First-principles data

We ran PW6B95-D3(BJ)//ωB97X-D3(BJ) on the reactant complex of the gas-phase reaction CH3C(O)OH + Si(NH2)(OSiH3)3 → NH3 + Si(OSiH3)3(OC(O)(CH3)) (singlet; second reactant: a molecular model of an amino group on oxide; surface modeled: silicon oxynitride) (remark: not checked against measurements) and found that its enthalpy relative to the separated reactants at 298 K is -44.6 kJ mol⁻¹.
When the reaction Al(acac)(CH3)* → Al(acac)* + CH3* on Cu(111) (acac: acetylacetonate) is calculated with rev-vdW-DF2 (remark: this method puts whole depositions too far uphill), the ΔrE for separately adsorbed species is 0.80 eV.
We ran HSE06 on r²SCAN geometries on arsenic-doped Si3Ge (P-4m2) with [As_Si] = 1.5×10²¹ cm⁻³ (4.17% of that sublattice) (ordered alloy, periodic array of neutral dopants, site beside 2 Si and 2 Ge, at the undoped r2SCAN lattice, site symmetry mm2, no spin-orbit coupling) (remark: this method missed its lab check; another form is close in energy, and other methods may prefer it) and found that its Drude effective mass in the c direction of the dopant-free host with the same number of electrons in rigid bands is 0.470 m_e and its optical effective mass normal to c of the undoped host at the same electron density in the rigid-band approximation is 0.435 m_e.
When orthorhombic Pca2_1 HfO2 with Gd and Si on 6.25% and 3.12% of the cation sites and compensating V_O on 1.56% of the O sites (cell and ions relaxed to zero stress, single Hf29Gd2SiO63 SQS cell, single-domain state, 1 along the long axis, 3 along P measured from the fluorite phase) is calculated with DFT-r2SCAN (remark: not checked against measurements), the C44 is 79 GPa, the C55 is 71 GPa and the C66 is 111 GPa.
When tetragonal lanthanum dicarbide in I4/mmm, tetragonal (cell and coordinates from the r²SCAN meta-GGA) is calculated with HSE06 + Boltzmann transport with a constant mean free path (remark: not checked against measurements), the [ρ(B) − ρ(0)]/ρ(0) (orbital, B ⊥ J, mean of three axes, Bλ = 100 T nm) is 0.90 %, the [ρ(B) − ρ(0)]/ρ(0) (orbital, B ⊥ J, mean of three axes, Bλ = 1000 T nm) is 15 %, the longitudinal orbital magnetoresistance Δρ/ρ at Bℓ = 100 T nm, averaged over three axes is 0.16 % and the longitudinal orbital magnetoresistance Δρ/ρ at Bℓ = 1000 T nm, averaged over three axes is 3.4 %.
We ran ωB97M-V//r²SCAN+rVV10 on the reaction Zr* + 4 F* + 3 Hhfac(g) → Zr vacancy + ZrF(hfac)3(g) + 3 HF(g) at a top Zr atom (originally bonded to 6 F) on β-ZrF4(-111) (1.80 nm² cell) (remark: r2SCAN+rVV10 missed its lab check on which materials etch) and found that its overall reaction energy per removed atom is 2.10 eV.
When an O atom (bonded to 2 Ga and 1 Zn; 2.93 Å from the defect) at an O vacancy holding one H (charge -1; as H on metal; the missing O was bonded to 1 In and 2 Ga; nearest metals Ga at 1.8 Å, Ga at 2.0 Å, Ga at 2.8 Å, In at 3.0 Å and Zn at 3.3 Å) in amorphous 1:3:2 indium-gallium-zinc oxide is calculated with HSE06 on r²SCAN geometries (remark: such values missed their lab check; a learned potential made the glass; metals trap two of the electrons, and in HSE06 such forms are almost never as stable as charge +1; includes a lasting rearrangement of the glass), the C_Q(¹⁷O) is 5.16 MHz.
When [Sn(C2H3O2)(OH)5]²⁻(aq) (octahedral, singlet, ligand bound by 1 carboxyl O; ligand, in any protonation state: acetate) is calculated with B3LYP-D4/C-PCM with no outer waters, the Sn-O(carboxy) bond length is 2.221 Å, the shortest distance from Sn to a coordinated hydroxide oxygen is 2.057 Å and the maximum Sn–O bond length to a hydroxide ligand is 2.086 Å.
We ran DD-PBE0 on interstitial H in amorphous In-Zn oxide (In:Zn = 2:1) (remark: a learned potential made the glass; not checked against measurements; leaves out levels buried in the valence band; some of its traps are shallow in r2SCAN, and may ionise in a larger cell) and found that its standard deviation over sites of the filled Kohn-Sham defect level (charge -1, as a hydroxyl beside two trapped electrons) is 0.44 eV.
When the O_C defect in cubic diamond (carbon) (net charge +2 e) is calculated with DFT-HSE06 (remark: from a small supercell, whose images affect the defect strongly), the isotropic on-site force constant of O is 19.2 eV/Å².
When a free-standing α-Al2O3(11-20) slab (corundum, R-3c) with 10 cation layers (hkl relative to a 4.8 Å × 4.8 Å × 13.0 Å cell, unpassivated) is calculated with r²SCAN+rVV10 (remark: not checked against measurements), the average bond length in cation layer 1 from the surface (averaged over both surfaces) is 1.851 Å, the average bond length in cation layer 2 from the surface (averaged over both surfaces) is 1.899 Å, the average bond length in cation layer 3 from the surface (averaged over both surfaces) is 1.898 Å, the average bond length in cation layer 4 from the surface (averaged over both surfaces) is 1.898 Å and the average bond length in cation layer 5 from the surface (averaged over both surfaces) is 1.898 Å.
We ran DFT-HSE06 on Sn-substituted Hf0.5Zr0.5O2 with the tetragonal P42/nmc structure and an Sn cation fraction of 6.25% (σ = 0, single SQS configuration, Hf15Zr15Sn2O64) (remark: not checked against measurements; the tetragonal cell is distorted, and is tetragonal only on average) and found that its shortest cell edge in the pseudocubic setting is 5.079 Å, its length of the middle pseudocubic axis is 5.087 Å and its longest cell edge in the pseudocubic setting is 5.230 Å.
We ran r²SCAN+rVV10 on La-doped polar orthorhombic HfO2 (Pca2₁) with La on 6.25% of cation sites and charge-compensating vacancies on 1.56% of O sites (single-domain (001) epitaxial film at +3% in-plane biaxial strain, single Hf30La2O63 SQS, 1 ∥ long axis, 3 ∥ polarization defined relative to the fluorite phase) and found that its clamped-ion contribution to the piezoelectric constant e33 is 0.49 C/m², its ion-relaxation contribution to e33 is -3.43 C/m² and its clamped-ion component C33 of the elastic tensor is 407 GPa.
When the B(OH)2-OSi(OH)3 + H2SO4 reaction in water (B–O cleavage, borosilicate glass cluster model) (microsolvated by 3 additional H2O, c(preassociated etchant) = 1 mol/L, associative path) is calculated with PBE0-D3(BJ)/SMD//B3LYP-D4 (remark: this method missed its lab check; the change with temperature is unreliable), the log10(k_Eyring/s⁻¹) per bond at 80 °C with 1 mol/L pre-associated etchant is 2.2 and the log10(k_Eyring/s⁻¹) per bond at 160 °C with 1 mol/L pre-associated etchant is 2.3.
When CHCHC(O)CCHC on Mo(110) is calculated with rev-vdW-DF2 (remark: this method missed its lab check), the formation energy taking CH4(g), H2O(g) and H2(g) as reference states is 4.65 eV.
When gaseous GaMe(NCO) (name: (isocyanato)(methyl)gallium) is calculated with binary-encounter-Bethe (BEB) theory on Hartree-Fock orbitals with an ωB97M-V threshold (remark: not checked against measurements), the Maxwell-averaged electron ionisation rate coefficient ⟨σv⟩ at Te = 2 eV is 3.2e-16 m³/s, the Maxwell-averaged electron ionisation rate coefficient ⟨σv⟩ at Te = 3 eV is 2.1e-15 m³/s, the Maxwell-averaged electron ionisation rate coefficient ⟨σv⟩ at Te = 5 eV is 1.2e-14 m³/s and the Maxwell-averaged electron ionisation rate coefficient ⟨σv⟩ at Te = 10 eV is 6.4e-14 m³/s.
When Te on C's site in 3C-SiC in F-43m (charge +2, no free-carrier scattering, 1e20 defects/cm³) is calculated with PBEsol (partly with r²SCAN force constants) + T-matrix and Boltzmann transport (remark: the same calculation in r2SCAN missed its lab check on dopants that give free carriers; the defect's scattering is probably a little low), the average phonon-defect scattering rate at 2 THz due to force-constant changes only is 0.097 ns⁻¹, the average phonon-defect scattering rate at 3 THz due to force-constant changes only is 0.58 ns⁻¹, the average phonon-defect scattering rate at 4 THz due to force-constant changes only is 2.4 ns⁻¹, the average phonon-defect scattering rate at 6 THz due to force-constant changes only is 33 ns⁻¹, the average phonon-defect scattering rate at 8 THz due to force-constant changes only is 170 ns⁻¹ and the average phonon-defect scattering rate at 12 THz due to force-constant changes only is 75 ns⁻¹.
We ran r²SCAN + Landauer transport on the Σ3(774)/(558)[1-10] asymmetric tilt GB in bcc W (remark: this method missed its lab check; may not be converged) and found that its resistance–area product (RA) is 1.49 fΩ m², its average electron reflection coefficient is 55.6 % and its Landauer G/A is 0.3717 ×10¹⁵ S/m².
We ran detailed balance with unit sticking on r²SCAN+rVV10//rev-vdW-DF2 on CH3NCH2 adsorbed on the Si-terminated (10-11) surface of hexagonal MoSi2 (remark: the same calculation in rev-vdW-DF2 missed its lab check on binding energies) and found that its log10 k_des (s⁻¹) at 200 °C is -4.4, its log10 k_des (s⁻¹) at 300 °C is -0.5 and its log10 k_des (s⁻¹) at 400 °C is 2.3.
We ran RPBE//rev-vdW-DF2 on ScI on Al/Sc-terminated Al3Sc(111) with 13.8 preadsorbed Al atoms/nm² (cell cross-section 1.16 nm^2) (remark: the same calculation in rev-vdW-DF2 missed its lab check on clean surfaces) and found that its energy of formation from Sc(s), HI(g) and H2(g) is -1.64 eV and its adsorption energy difference from the bare surface (positive if weaker) is 0.34 eV.
When a surface Ir atom (bonded to H and 9 Ir; 1.2 Å below the adsorbate-free surface's top heavy atom) beside reacted PH3 (split into HP (on Ir and O), OH (with O from the slab, with no bond to the surface) and H (on Ir)) on Ir(111) slab with a p(2×2) array of O adatoms in threefold fcc positions (¼ monolayer) (coverage 0.98 × 10¹⁴ cm⁻²) is calculated with r²SCAN ΔSCF on r²SCAN+rVV10 geometries (remark: its lab check passed, but had no case like this; other products may be lower), the Ir 4f7/2 core-level binding energy (CLBE, Fermi-level reference, aligned to one measured peak) is 60.19 eV, the ΔBE(Ir 4f7/2) vs. the substrate peak is -0.62 eV, the Ir 4f7/2 XPS shift due to initial-state effects, measured from the substrate's own peak is -0.65 eV and the final-state relaxation term in BE(Ir 4f7/2) − BE(substrate Ir 4f7/2) is 0.03 eV.
We ran transition-state theory on rev-vdW-DF2//r²SCAN+rVV10 on the reaction [C4H9O3P]H* + Hf(OtBu)4 → [C4H9O3P]Hf(OtBu)3* + tBuOH (Hf(OtBu)4 = tetrakis(tert-butoxo)hafnium) at a full inhibitor layer of butylphosphonic acid (bound by BuPO3H2 + OH* → PC4H10O3* + H2O; 3.3 per nm²), less one molecule per cell, on a-HfO2 (6.7 OH/nm²) (supercell area 1.19 nm², p_gas = 10 Pa) (remark: not checked against measurements; one patch of a glass that a learned potential made; other bonds change too; with estimated vibrations) and found that its log10 of the rate constant of the reverse reaction in s⁻¹ at 250 °C is 7.8.
We ran LAK on r²SCAN geometries on an O atom (bonded to 1 In and 2 Ga; 3.84 Å from the defect) at interstitial H (charge -1; as a hydroxyl; nearest metals Ga at 2.4 Å, In at 2.5 Å, Ga at 3.0 Å, In at 3.3 Å and Ga at 3.3 Å) in amorphous In-Ga-Zn oxide (In:Ga:Zn = 1:2:1) (remark: such values missed their lab check; a learned potential made the glass; metals trap two of the electrons, and in HSE06 such forms are almost never as stable as charge +1; includes a lasting rearrangement of the glass) and found that its C_Q(¹⁷O) is 4.39 MHz.
When an isolated pair of neutral Zn and I atoms (lowest electronic state found, relative to the separate atoms) is calculated with scalar-relativistic r²SCAN (remark: not checked against measurements), the pair interaction energy at an interatomic distance of 0.3 Å is 9601.3 eV, the pair interaction energy at an interatomic distance of 0.35 Å is 6462.3 eV, the pair interaction energy at an interatomic distance of 0.4 Å is 4552.9 eV, the pair interaction energy at an interatomic distance of 0.45 Å is 3220.1 eV, the pair interaction energy at an interatomic distance of 0.5 Å is 2300.2 eV and the pair interaction energy at an interatomic distance of 0.6 Å is 1267.1 eV.
We ran DD-r²SCAN on Li on Zr's site in monoclinic ZrO2 in P21/c (net spin 1 μB at charge -2 and 0 μB at charge -3) (remark: one charge is never the lowest (negative U); such values missed their lab check) and found that its classical (Franck-Condon) emission energy for radiative electron capture at charge -2 is 2.67 eV.
We ran r²SCAN + T-matrix and Boltzmann transport on the Mg_i defect in cubic boron arsenide in F-43m, cubic (defects of charge +2 at 1×10²⁰ cm⁻³, 300 K, single-mode relaxation time approximation, no scattering by free electrons or holes) (remark: this method missed its lab check on dopants that give free carriers) and found that its frequency below which phonons contribute 50% of κL is 3.0 THz and its phonon MFP at 50% thermal conductivity accumulation is 520 nm.
We ran PBEsol on HSE06 geometries on a Si vacancy (charge -1; spin moment 1 μB; 1.0 Å into the Si from the interface; nearest its centre are O at 1.5 Å, Si at 2.1 Å and Si at 2.2 Å) in a stack of SiO2 on Si(110) (remark: atoms' shifts narrowly missed their lab check; one small model of the interface) and found that its defect-induced O 1s core-level binding-energy shift without final-state effects, for an individual atom 3.4 Å from the defect centre is -0.22 eV, its defect-induced Si 2p core-level binding-energy shift without final-state effects, for an individual atom 3.5 Å from the defect centre is 0.04 eV, its defect-induced O 1s core-level binding-energy shift without final-state effects, for an individual atom 3.5 Å from the defect centre is -0.07 eV, its defect-induced Si 2p core-level binding-energy shift without final-state effects, for an individual atom 3.7 Å from the defect centre is -0.35 eV, its change in Si 2p binding energy on introducing the defect (initial-state model, single atom, lower in value of 2 kinds of site 3.8 Å from the defect centre) is -0.45 eV and its mean initial-state Si 2p core-electron binding energy shift (ΔCEBE) induced by the defect on 2 atoms lying 3.8 Å from its centre, the higher in value of 2 classes at that radius is -0.36 eV.
When the asymmetric 25.3° tilt grain boundary about [0001], (1 -1 0 0)/(7 -4 -3 0) in hcp Ru is calculated with RPBE (remark: not checked against measurements), the grain boundary formation energy is 1.88 J m-2.
We ran DFT-HSE06 on polar orthorhombic (Pca21) HfO2 with Sc on 3.12% of the cation sites and H on 1.56% of the anion sites (stress-free, one quasi-random Hf31ScO63H cell, single domain, axis 1 the long one and 3 along the polarization as counted from fluorite) (remark: not checked against measurements) and found that its 33 component of the piezoelectric stress tensor e is -1.22 C/m², its 31 component of the piezoelectric stress tensor e is -1.77 C/m², its 32 component of the piezoelectric stress tensor e is -1.37 C/m², its 15 component of the piezoelectric stress tensor e is -0.30 C/m² and its 24 component of the piezoelectric stress tensor e is 0.50 C/m².
We ran PBE0-D3(BJ)//ωB97X-D3(BJ) on Cl-atom loss on electron ionization of gaseous RuHCl2 (products: RuHCl⁺ + Cl + 2 e⁻) (remark: not checked against measurements) and found that its 0 K thermochemical limit for the reaction is 12.32 eV.
When the gas-phase reaction Ir(CO)3(NO) → Ir(CO)3 + NO is calculated with a collision-limit estimate on ωB97M(2)//PBE0-D3(BJ) (remark: not checked against measurements), the log10 of the upper limit to the high-pressure-limit rate constant (s⁻¹) at 200 °C is -3.2, the log10 of the upper limit to the high-pressure-limit rate constant (s⁻¹) at 300 °C is 0.7 and the log10 of the upper limit to the high-pressure-limit rate constant (s⁻¹) at 400 °C is 3.5.
When the gas-phase dissociation CHFBr2 → CHFBr + Br is calculated with PBE0-D3(BJ)//ωB97X-D3(BJ) (remark: not checked against measurements), the bond dissociation energy D_0 is 2.71 eV.